Calculated properties

Nb₂W₅ (R3̄m), face: (0 1 14) by r²SCAN (remark: 58% if the elements aren't told apart) → share of the equilibrium shape on its main form of face 30.2 %
Th₅PSe₄ (I4/mmm), face: (1 0 5) by r²SCAN+rVV10 (remark: 100% if the elements aren't told apart) → share of the equilibrium shape on its main form of face 66 %
TaW₇ (P4/mmm) by r²SCAN (remark: 51% if the elements aren't told apart) → share of the equilibrium shape on its main form of face 34 %
Ir₂OsTe₈ (P1̄) by r²SCAN+rVV10 (remark: 33% if the elements aren't told apart) → share of the equilibrium shape on its main form of face 12 %